1. ZnP2S6 [#15]: r²SCAN vibrational free energy F_vib at T = 50 K 49 meV per atom, vibrational free energy F_vib at T = 100 K 46 meV per atom, vibrational free energy F_vib at T = 200 K 31 meV per atom, vibrational free energy F_vib at T = 298 K 8 meV per atom, vibrational free energy F_vib at T = 600 K -104 meV per atom, vibrational free energy F_vib at T = 1000 K -309 meV per atom
2. AgCu2SbS4 [I-42m]: r²SCAN vibrational free energy F_vib at T = 50 K 31 meV per atom, vibrational free energy F_vib at T = 100 K 26 meV per atom, vibrational free energy F_vib at T = 200 K 5 meV per atom, vibrational free energy F_vib at T = 298 K -27 meV per atom, vibrational free energy F_vib at T = 600 K -168 meV per atom, vibrational free energy F_vib at T = 1000 K -414 meV per atom
3. GaScS3 [#62]: r²SCAN vibrational free energy F_vib at T = 50 K 42 meV per atom, vibrational free energy F_vib at T = 100 K 40 meV per atom, vibrational free energy F_vib at T = 200 K 26 meV per atom, vibrational free energy F_vib at T = 298 K 2 meV per atom, vibrational free energy F_vib at T = 600 K -111 meV per atom, vibrational free energy F_vib at T = 1000 K -320 meV per atom
4. Ru7TiO16 [#71]: r²SCAN vibrational free energy F_vib at T = 50 K 73 meV per atom, vibrational free energy F_vib at T = 100 K 72 meV per atom, vibrational free energy F_vib at T = 200 K 65 meV per atom, vibrational free energy F_vib at T = 298 K 52 meV per atom, vibrational free energy F_vib at T = 600 K -23 meV per atom, vibrational free energy F_vib at T = 1000 K -178 meV per atom
5. Ca5Te4Se [Immm]: r2SCAN+rVV10 vibrational free energy F_vib at T = 50 K 24 meV per atom, vibrational free energy F_vib at T = 100 K 18 meV per atom, vibrational free energy F_vib at T = 200 K -6 meV per atom, vibrational free energy F_vib at T = 298 K -41 meV per atom, vibrational free energy F_vib at T = 600 K -193 meV per atom, vibrational free energy F_vib at T = 1000 K -454 meV per atom
6. AuPS4 [#2]: r2SCAN+rVV10 vibrational free energy F_vib at T = 50 K 47 meV per atom, vibrational free energy F_vib at T = 100 K 42 meV per atom, vibrational free energy F_vib at T = 200 K 24 meV per atom, vibrational free energy F_vib at T = 298 K -2 meV per atom, vibrational free energy F_vib at T = 600 K -124 meV per atom, vibrational free energy F_vib at T = 1000 K -343 meV per atom
7. Sn3O4 [P42/mbc]: r²SCAN vibrational free energy F_vib at T = 50 K 55 meV per atom, vibrational free energy F_vib at T = 100 K 52 meV per atom, vibrational free energy F_vib at T = 200 K 39 meV per atom, vibrational free energy F_vib at T = 298 K 18 meV per atom, vibrational free energy F_vib at T = 600 K -85 meV per atom, vibrational free energy F_vib at T = 1000 K -279 meV per atom
8. orthorhombic holmium manganite: r2SCAN+U vibrational free energy F_vib at T = 50 K 63 meV per atom, vibrational free energy F_vib at T = 100 K 61 meV per atom, vibrational free energy F_vib at T = 200 K 52 meV per atom, vibrational free energy F_vib at T = 298 K 35 meV per atom, vibrational free energy F_vib at T = 600 K -53 meV per atom, vibrational free energy F_vib at T = 1000 K -226 meV per atom
9. La2NiSnO6 [P21/c]: r2SCAN+U vibrational free energy F_vib at T = 50 K 56 meV per atom, vibrational free energy F_vib at T = 100 K 54 meV per atom, vibrational free energy F_vib at T = 200 K 44 meV per atom, vibrational free energy F_vib at T = 298 K 24 meV per atom, vibrational free energy F_vib at T = 600 K -72 meV per atom, vibrational free energy F_vib at T = 1000 K -257 meV per atom
10. Na2Ge3P3 [C2/m]: r²SCAN vibrational free energy F_vib at T = 50 K 37 meV per atom, vibrational free energy F_vib at T = 100 K 33 meV per atom, vibrational free energy F_vib at T = 200 K 16 meV per atom, vibrational free energy F_vib at T = 298 K -11 meV per atom, vibrational free energy F_vib at T = 600 K -137 meV per atom, vibrational free energy F_vib at T = 1000 K -362 meV per atom
11. calcium cyanate (CaC2O2N2) [#161]: r²SCAN vibrational free energy F_vib at T = 50 K 123 meV per atom, vibrational free energy F_vib at T = 100 K 122 meV per atom, vibrational free energy F_vib at T = 200 K 114 meV per atom, vibrational free energy F_vib at T = 298 K 102 meV per atom, vibrational free energy F_vib at T = 600 K 38 meV per atom, vibrational free energy F_vib at T = 1000 K -94 meV per atom
12. potassium lutetium diphosphate (KLuP2O7) [#14]: r²SCAN vibrational free energy F_vib at T = 50 K 85 meV per atom, vibrational free energy F_vib at T = 100 K 83 meV per atom, vibrational free energy F_vib at T = 200 K 72 meV per atom, vibrational free energy F_vib at T = 298 K 54 meV per atom, vibrational free energy F_vib at T = 600 K -33 meV per atom, vibrational free energy F_vib at T = 1000 K -200 meV per atom